DFT results

crystal, system, theory, workfunction [eV]
NiO, sheet, PBE, 4.91